DFT results

At the HSE level, Si on C's site in 3C-SiC (F-43m) (3C polytype, charge +1, spin 1/2, about Cs symmetry, nucleus: C with 4 Si at 1.85 to 1.90 Å, 3.18 Å from the atom with the most spin) shows a ¹³C Fermi contact term a of 9.43 MHz, an axial component b of the carbon-13 hyperfine tensor (A∥ = a + 2b) of 6.66 MHz, a spin-up minus spin-down electron count in the atom's Voronoi cell of 0.059 electrons, a s-orbital spin population in the atom's PAW sphere of 0.002 electrons and a l = 1 component of the spin population in the atom's PAW sphere of 0.035 electrons.